Computed values

- adlayer of atomic Al on Al-terminated D023-ZrAl3(110), in-plane cell area 1.47 nm²: RPBE//rev-vdW-DF2 (remark: not checked against measurements) mean energy of formation per adsorbate from Al(s) at 0.7 per nm² 0.00 eV, mean energy of formation per adsorbate from Al(s) at 2.0 per nm² 0.00 eV, mean energy of formation per adsorbate from Al(s) at 16.3 per nm² -0.01 eV
- SiH₄* → SiH₃* + H* on the Si-terminated MnP-type RhSi(011) surface (b < a < c setting) with 12.6 Si nm⁻² preadsorbed, in-plane cell area 1.58 nm²: r²SCAN+rVV10//rev-vdW-DF2 (remark: the same calculation in rev-vdW-DF2 missed its lab check on clean surfaces' barriers; the search may have missed a lower arrangement of the layer; it binds differently on the clean surface) ΔΔE_TS (covered − clean, each vs. gas phase) 0.46 eV
- an O vacancy with added Cl near the interface of nitrided SiO2 on the polar faces of 4H-SiC, 0.9 Å into the amorphous SiO2 from interface 1, the Si face, (0001), of 4H-SiC against nitrided SiO2: r2SCAN meta-GGA (remark: one site in one model; not checked against measurements) Cl binding energy at fixed charge state q = +1 (free-atom reference, positive = bound) 4.65 eV, Cl binding energy at fixed charge state q = 0 (free-atom reference, positive = bound) 2.25 eV, energy gained on binding a free Cl atom with the Fermi level at the top of the 4H-SiC valence band 4.39 eV, Cl removal energy referenced to the free atom at E_F = (E_c + E_v)/2 of 4H-SiC (positive if bound) 3.09 eV, energy gain on capture of a neutral Cl atom from vacuum (Fermi level at the 4H-SiC conduction-band minimum, positive if exothermic) 2.25 eV
- CH₃NH* → CH₂NH* + H* on the Mo/Si-terminated (110) surface of tetragonal MoSi₂: RPBE//rev-vdW-DF2 activation energy from the adsorbed reactant 1.09 eV
- (101) surface of α-cristobalite SiO₂ with 4.9 Q³ silanols/nm², band of the O-H stretch of hydrogen-bonded OH bonded to Si (the higher in wavenumber of 2 such; one mode per cell) at the reacting site after the step O-Ru(EtCp)* + N2H4 → O-Ru(NHNH2)* + EtCpH (earlier: Ru(EtCp)(dmpd) binds at O-H and loses dmpd as Hdmpd; dmpd = 2,4-dimethylpentadienyl), in-plane cell area of 1.6 nm²: rev-vdW-DF2 (remark: the product may have lower forms) average interatomic distance in the bonds that stretch 0.991 angstrom
- H interstitial close to the Ge(001)/GeO₂ interface, bonded to 2 Ge (charge +1) or 1 Ge (charge -1), 7.7 Å into Ge from interface 2: r2SCAN meta-GGA (remark: one site in one model; its depth differs with its charge; the same calculation in HSE06 missed its lab check) spacing of the (q/q−1) and (q+1/q) charge transition levels, U_eff = ε(q/q−1) − ε(q+1/q), at q = 0 -0.12 eV
- one Bi atom on free-standing monolayer 1H-MoS2 with a vacancy of one Mo and three of its S neighbours (cut from the upper face), where it lands from above: r²SCAN+rVV10 shortest Bi-S distance 2.73 angstrom
- amorphous phase of Si₄O₅N₂, reaction Si-N + HCl → Si-Cl + H-N of one molecule with one Si-N bond, lowest among the bonds of this kind examined: r²SCAN+rVV10 (remark: this method missed its lab check on reaction energies; a learned potential made the glass) product-state energy with the free molecule plus empty glass as the zero of energy (negative = more stable) -1.66 eV